Cs3NiO4 [#121]
functional: DFT-r2SCAN
largest site-resolved magnetic moment: 2.12 μ_B
μ_0M_s: 0.00 T
energy advantage of parallel spin alignment over the best alternative arrangement: -3.3 meV per magnetic atom